crystal; space group; case; theory; remark; result
BiTeI; P3m1; temperature: 600, bands: hse06; Boltzmann transport at a constant relaxation time (r2SCAN's bands fitted to HSE06's, with spin-orbit coupling); -; intrinsic (undoped) thermoelectric power at 600 K -94 uV/K
B2 CuBe; -; -; PBEsol with the coupling to phonons; -; Sommerfeld coefficient 1.52 mJ/(mol K²)
HfNb8C8; P-31m; wavelength: 633, thickness: 10; PBEsol, for the best-conducting or the mean polarisation; above a zero of ε1 at 0.27 eV that is too damped to count; lowest plasmon energy ħω_p (highest-conductivity or averaged polarization) 22.17 eV
In2PoSe2; R3m; -; r2SCAN+rVV10; -; volume per atom 30.0 Å³/atom